Simulation summary

When SrAuAl (P213) is calculated with r2SCAN, the mean Bader charge on strontium atoms is 1.39 e, the mean Bader charge on gold atoms is -2.66 e and the mean Bader charge on aluminum atoms is 1.27 e.